Simulation summary

Crystal  Case  Functional  Remark  Result
clean Ge(001)-(2×1) apart from the reaction site  reaction SiH2CH3* → SiH2* + CH3* (decomposition of an adsorbed fragment; the group's CH3 moves to a surface Ge atom that is two bonds from its site, and its Si atom bonds to a surface Ge atom that is two bonds from its site) at the two atoms of one dimer (Ge-SiH2CH3 and Ge-H), cell cross-section 2.56 nm² parallel to the surface  HSE06-D3(BJ)//r2SCAN+rVV10  not checked against measurements; a state with two lone dangling bonds may have a lower, spin-polarized form  reaction energy 0.35 eV
NaCl-type AlN with 8.33% Ca and 8.33% Zr substitution on the cation sublattice  fully relaxed, single Al₄₀Ca₄Zr₄N₄₈ SQS  DFT-PBEsol  not checked against measurements  lattice constant a 4.184 Å